1. hydroxylated monoclinic HfO2(001) surface (7.6 bridging OH/nm²), F atom (bonded to Mo, and to Hf of the surface) of intact adsorbed MoF6, adsorbate coverage of 0.95 per nm²: HSE06 ΔSCF on r2SCAN+rVV10 geometries (remark: not checked against measurements; at best metastable, as a reacted form is lower) chemical shift ΔEb of the fluorine 1s binding energy relative to fluorine bonded to molybdenum in MoF6 vapour -3.14 eV